DFT results

1. Sr2SbNbO6 in Pmm2: PW91 hole conductivity effective mass (directional harmonic mean) 0.839 m₀
2. RuPdGe2 in P21: revPBE (remark: doubtful: it includes the strain energy of another functional's geometry) ΔHf -0.29 eV/atom
3. half-Heusler TiNiSn: GW (G₀W₀@PBEsol) theoretical VBM–CBM gap 0.69 eV
4. SnGe in P6_3mc: GGA-PBE (remark: doubtful) N(E) within ~0.2 eV of EF 0.036 states/eV per atom
5. PdNi3 in P4/mmm, -2.4% uniaxial strain along [110]: GGA-PBE strain averaged over the two transverse directions 0.954 %
6. Ta2W2SSe7 in P3m1: PBE+D3(BJ) ΔHf -0.71 eV/atom
7. GaAlN2 in P3m1, -0.5% biaxial strain in the (0001) plane: GGA-PBEsol lattice parameter a 3.132 Å, c lattice constant 5.114 Å, crystallographic density Dx 4.768 g/cc, nearest-neighbor distance averaged over all atoms 1.906 Å, shortest Al–neighbor distance in the first coordination shell 1.897 Å, maximum first-shell bond length around aluminum 1.900 Å
8. Sn4SSeTe2 in Pm: rev-vdW-DF2 volume per atom 29.2 A^3/atom
9. Cd5Zn3S7Se in R3m: GGA-PBE hole conductivity effective mass (directional harmonic mean) 0.365 m₀
10. TiWO5 in Amm2, +4.5% uniaxial strain along [001], other dimensions held: GGA-PBE elastic strain energy 18.76 meV/atom, uniaxial stress (tension positive) 9.105 GPa
11. YGdO3 in P3m1, +2% uniaxial strain along [1-100]: r²SCAN maximum atom-resolved spin moment 6.749 Bohr magnetons
12. Ti5SiN8 in I-4, -1% uniaxial strain along [100]: GGA-PBE (remark: doubtful) hole conductivity effective mass (directional harmonic mean) 1.465 m₀
13. HfN in F-43m, -1.2% biaxial strain in the (001) plane: GGA-PBE N(E) within ~0.2 eV of EF 0.320 states/eV per atom, Fermi-surface average of vF 7.416 10⁵ m/s, elastic strain energy 4.088 meV/atom, direction-averaged in-plane stress σip (positive for tension) -3.757 GPa
14. Pb3Zr2TiO9 in Pm, +1.6% biaxial strain in the (010) plane: GGA-PBEsol theoretical smallest direct gap 2.844 eV
15. OsRuAs4 in P2/m, -1.5% uniaxial strain along [001]: GGA-PBE (remark: without LO-TO splitting) highest phonon wavenumber at q = 0 (without LO–TO splitting) 309 1/cm
16. Fe3CoB4 in Pm, -2.25% biaxial strain in the (001) plane: GGA-PBE (remark: doubtful) elastic strain energy 11.53 meV/atom
17. InGa3N2As2 in Pm, +2.25% biaxial strain in the (001) plane, other dimensions held: GGA-PBEsol nearest-neighbor distance averaged over all atoms 2.158 Å, shortest Ga–neighbor distance in the first coordination shell 1.999 Å, maximum first-shell bond length around gallium 2.093 Å
18. CsGaMnO4 in Imm2: PBE+U ΔHf -1.91 eV/atom
19. ZrTe2, two-dimensional crystal, +1.5% biaxial strain in its plane: GGA-PBEsol (remark: without LO-TO splitting) highest phonon wavenumber at q = 0 (without LO–TO splitting) 208 1/cm
20. HgZnSSe in P3m1, -0.5% biaxial strain in the (11-20) plane: vdW-DF-C09 (remark: doubtful: so small a gap may close between the k-points) theoretical VBM–CBM gap 0.01 eV
21. CdHgS2 in P-4m2: RPBE volume per atom 27.6 A^3/atom
22. WMoS4 in R3m: GFN1-xTB (tight binding) (remark: doubtful: it relaxed to a cell whose proportions differ from the given one's by over 8%) conduction-band effective mass 0.86 m₀
23. B2 RhAl: rSCAN theoretical VBM–CBM gap 0.00 eV
24. B2 RbCl: RPBE theoretical smallest direct gap 4.693 eV [experiment: RbCl (NaCl type, Fm-3m): band gap 8.2 eV]